{"formula": "pristine β-Si3N4(0001)", "case": "surface Si atom (bonded to H and 3 N; 0.2 Å below the adsorbate-free surface's top heavy atom) beside reacted SiH2(NHtBu)2 (split into C8H19N2Si (on N and Si), H (on Si) and 2 × H (on N)), areal coverage of 0.67 per square nanometer", "xc": "PBEsol ΔSCF on r2SCAN+rVV10 geometries", "remark": "its lab check passed, but had no case like this; the surface is metastable, as it has a lower form; other products may be lower", "BE(Si 2p3/2) relative to E_vac of the surface prior to adsorption (single-line experimental calibration) [eV]": 106.71, "ΔEB(Si 2p3/2) relative to the substrate line [eV]": -0.01}
{"formula": "2×1-reconstructed Si(100) slab with both atoms of every dimer singly H-terminated", "case": "surface Si atom (bonded to 3 Si, and to Ni of the adsorbate; 0.1 Å below the adsorbate-free surface's top heavy atom) beside the adsorbed product of the step Si-H* + Ni(acac)2 → Si-Ni(acac)* + Hacac, areal coverage of 0.85 per square nanometer", "xc": "r2SCAN ΔSCF on r2SCAN+rVV10 geometries", "remark": "its lab check passed, but had no case like this; the product may have lower forms", "BE(Si 2p3/2) relative to E_vac of the surface prior to adsorption (single-line experimental calibration) [eV]": 103.77, "ΔEB(Si 2p3/2) relative to the substrate line [eV]": -0.08, "initial-state contribution to the substrate-referenced silicon 2p3/2 binding-energy shift [eV]": -0.02, "Si 2p3/2 core-level shift from the substrate line (final-state part only) [eV]": -0.06}
{"formula": "clean C54-TiSi2(001)", "case": "surface Si atom (bonded to 2 Si and 4 Ti, and to Ge of the adsorbate; level with the adsorbate-free surface's top heavy atom; one of 2 alike) beside reacted GeCl4 (split into Ge (on Si) and 4 × Cl (on Ti)), areal coverage of 0.64 per square nanometer", "xc": "r2SCAN ΔSCF on r2SCAN+rVV10 geometries", "remark": "its lab check passed, but had no case like this; the thin slab distorts; the surface is metastable, as it has a lower form; other products may be lower", "Si 2p3/2 BE (vs. EF, one-point calibration to experiment) [eV]": 99.21, "ΔEB(Si 2p3/2) relative to the substrate line [eV]": 0.24, "initial-state contribution to the substrate-referenced silicon 2p3/2 binding-energy shift [eV]": 0.33, "Si 2p3/2 core-level shift from the substrate line (final-state part only) [eV]": -0.09}
{"formula": "bare Mo(110)", "case": "Si atom (in C8H21N2Si; bonded to H and 2 N, and to 4 Mo of the surface) of reacted SiH2(NHtBu)2 (split into C8H21N2Si (on Mo) and H (on Mo)), coverage 0.65 per nm²", "xc": "RPBE ΔSCF on r2SCAN+rVV10 geometries", "remark": "its lab check passed, but had no case like this; other products may be lower", "Si 2p3/2 BE (vs. EF, one-point calibration to experiment) [eV]": 100.21}